r2SCAN ΔSCF on r2SCAN+rVV10 geometries gives a C atom (in C2F4; bonded to 2 F and C, and to O of the surface) of reacted C2F4 (turned into C2HF4O (with OH from the slab, on Si)) on α-cristobalite SiO$_{2}$(101) with 4.9 Q³ silanols/nm² (areal coverage of 0.61 per square nanometer) (remark: its lab check passed, but had no case like this; other products may be lower) a C 1s BE (vs. E$_{vac}$ of the adsorbate-free surface, one-point calibration to experiment) of 296.99 eV.